First-principles data

Within GGA-PBE, AgInGa2C2 (P-3m1) (at 3 GPa) is found to have a V/N of 16 A^3/atom.

Within PBE+D3(BJ), Hf₂SSe₃ (P3m1) ([112̄0] axis strained uniaxially by -1.2%) is found to have a V/N of 23 A^3/atom.

PbZnGeSe₄ (I4̄) was studied in PET-MAD-S 1.6+D3(BJ) (machine-learned potential), where its V/N equals 29 A^3/atom.

Within MACE-MPA-0 (machine-learned potential), Hf₃ZrN₄ (Cmmm) ((001) plane strained biaxially by +1.5%) is found to have a V/N of 12 A^3/atom.

Sn4Si4C5Ge3 (P3m1) was studied in rev-vdW-DF2, where its V/N equals 17 A^3/atom.

CaCo₂O₄ (Fd3̄m) was studied in PET-OMAD-S (machine-learned potential), where its V/N equals 10 A^3/atom.

Within GGA-PBEsol, In₄YSc₃N₈ (P3m1) ((112̄0) plane strained biaxially by -3%) is found to have a V/N of 15 A^3/atom.

Hg₂Ge (I4₁/amd) was studied in PET-OMat-S (machine-learned potential) (remark: doubtful), where its V/N equals 24 A^3/atom.

In₆GaSbAs₆ (R3m) (P = 0.5 GPa) was studied in r²SCAN, where its V/N equals 28 A^3/atom.

BaNi2As2 (C2/m) (-1.2% biaxial strain in the (001) plane) was studied in GGA-PBEsol, where its V/N equals 19 A^3/atom.

Ru3Mo (Pmmm) was studied in rev-vdW-DF2, where its V/N equals 14 A^3/atom.

2H-SnS₂ (P3̄m1) was studied in LDA, where its V/N equals 22 A^3/atom.